{"compound": "Co diffusion along the coincidence interface of Cu(111) with Al-terminated wurtzite AlN(0001)", "system": "matched at 13:9 surface cells, rotated by 13.9°, AlN strained by -2.2% and -2.2%", "method": "DFT-r2SCAN", "remark": "this method missed its lab check; an idealized interface", "activation energy for diffusion along [-101] (including any defect formation energy) [eV]": 2.01, "activation energy for diffusion along [1-21] (including any defect formation energy) [eV]": 2.01, "activation energy in the easiest direction minus the bulk value [eV]": 0.02, "E_a,gb(min) − E_a,bulk + ΔE_seg [eV]": 0.01}
{"compound": "manganese diffusion in bulk face-centered cubic rhodium", "method": "DFT-r2SCAN", "remark": "this method missed its lab check", "sum of migration energy and any defect formation energy [eV]": 3.62}
{"compound": "C diffusion along the coincidence interface of Ru(0001) with two sheets of graphene", "system": "matched at 13:16 surface cells, rotated by 13.9°, graphene strained by -1% and -1%", "method": "r2SCAN+rVV10", "remark": "the same calculation in r2SCAN missed its lab check; an idealized interface", "activation energy for diffusion along [2-1-10] (including any defect formation energy) [eV]": 1.10, "activation energy for diffusion along [01-10] (including any defect formation energy) [eV]": 1.10, "activation energy in the easiest direction minus the bulk value [eV]": -0.39, "E_a,gb(min) − E_a,bulk + ΔE_seg [eV]": -0.63}
{"compound": "Mg diffusion along the Σ5 (310)[001] symmetric tilt grain boundary in fcc Cu", "method": "DFT-r2SCAN", "remark": "this method missed its lab check", "activation energy for diffusion along [1-30] (including any defect formation energy) [eV]": 1.76}
{"compound": "N diffusion along the Σ3(112)[1-10] symmetric tilt GB in fcc Ir", "method": "RPBE", "remark": "the same calculation in r2SCAN missed its lab check", "activation energy for diffusion along [1-10] (including any defect formation energy) [eV]": 0.58, "activation energy for diffusion along [11-1] (including any defect formation energy) [eV]": 1.24, "activation energy in the easiest direction minus the bulk value [eV]": -1.42, "E_a,gb(min) − E_a,bulk + ΔE_seg [eV]": -2.02}
{"compound": "phosphorus diffusing along a symmetric Σ3 (111)[1-10] tilt grain boundary in BCC molybdenum", "method": "RPBE", "remark": "the same calculation in r2SCAN missed its lab check", "activation energy for diffusion along [1-10] (including any defect formation energy) [eV]": 2.11, "activation energy for diffusion along [11-2] (including any defect formation energy) [eV]": 2.11, "activation energy in the easiest direction minus the bulk value [eV]": -1.51, "E_a,gb(min) − E_a,bulk + ΔE_seg [eV]": -3.15}
{"compound": "C migration along the N-terminated Cu(111)/TiN(111) coincidence interface", "system": "matched at 4:3 surface cells, rotated by 30°, TiN strained by -2.4% and -2.4%", "method": "DFT-r2SCAN", "remark": "this method missed its lab check; an idealized interface", "activation energy for diffusion along [-101] (including any defect formation energy) [eV]": 1.06, "activation energy for diffusion along [1-21] (including any defect formation energy) [eV]": 1.06, "activation energy in the easiest direction minus the bulk value [eV]": -0.10, "E_a,gb(min) − E_a,bulk + ΔE_seg [eV]": -0.15}
{"compound": "boundary diffusion of Cu in hcp Ru along the (11-22)[1-100] symmetric tilt boundary", "method": "DFT-PBEsol", "remark": "the same calculation in r2SCAN missed its lab check", "activation energy for diffusion along [1-100] (including any defect formation energy) [eV]": 4.29, "activation energy for diffusion along [11-2-3] (including any defect formation energy) [eV]": 3.71, "activation energy in the easiest direction minus the bulk value [eV]": -1.31, "E_a,gb(min) − E_a,bulk + ΔE_seg [eV]": -1.58}
{"compound": "W diffusion along the coincidence interface of Ru(0001) with bcc Ta(110)", "system": "matched at 6:5 surface cells, rotated by 19.5°, Ta strained by 0.2% and -1.8%", "method": "DFT-r2SCAN", "remark": "this method missed its lab check; an idealized interface; metastable, as the host can rebuild around the defect", "activation energy for diffusion along [2-1-10] (including any defect formation energy) [eV]": 4.04, "activation energy for diffusion along [01-10] (including any defect formation energy) [eV]": 4.26, "activation energy in the easiest direction minus the bulk value [eV]": -1.23, "E_a,gb(min) − E_a,bulk + ΔE_seg [eV]": -1.33}
{"compound": "N diffusion along the coincidence interface of Cu(111) with bcc Ta(110)", "system": "matched at 14:10 surface cells, rotated by 10.2°, Ta strained by 3.1% and -2.7%", "method": "DFT-PBEsol", "remark": "the same calculation in r2SCAN missed its lab check; an idealized interface; the defect probably lies lower away from the interface", "activation energy for diffusion along [-101] (including any defect formation energy) [eV]": 1.47, "activation energy for diffusion along [1-21] (including any defect formation energy) [eV]": 1.47, "activation energy in the easiest direction minus the bulk value [eV]": 0.39, "E_a,gb(min) − E_a,bulk + ΔE_seg [eV]": -4.04}
{"compound": "Ir migration along the Ti-terminated Rh(111)/TiN(111) coincidence interface", "system": "matched at 16:13 surface cells, rotated by 13.9°, TiN strained by -0.4% and -0.4%", "method": "RPBE", "remark": "the same calculation in r2SCAN missed its lab check; an idealized interface; metastable, as the host can rebuild around the defect", "activation energy for diffusion along [-101] (including any defect formation energy) [eV]": 3.18, "activation energy for diffusion along [1-21] (including any defect formation energy) [eV]": 3.18, "activation energy in the easiest direction minus the bulk value [eV]": -0.61, "E_a,gb(min) − E_a,bulk + ΔE_seg [eV]": -0.66}
{"compound": "Mn diffusion along the coincidence interface of Cu(111) with O-terminated α-Al2O3(0001)", "system": "matched at 13:4 surface cells, rotated by 13.9°, Al2O3 strained by -4.2% and -4.2%", "method": "RPBE", "remark": "the same calculation in r2SCAN missed its lab check; an idealized interface; metastable, as the host can rebuild around the defect", "activation energy for diffusion along [-101] (including any defect formation energy) [eV]": 1.27, "activation energy for diffusion along [1-21] (including any defect formation energy) [eV]": 1.27, "activation energy in the easiest direction minus the bulk value [eV]": -0.38, "E_a,gb(min) − E_a,bulk + ΔE_seg [eV]": -2.92}